Ti2NbSi2 (space group P4/mbm) by DFT (LDA) -> enthalpy of formation -0.83 eV atom⁻¹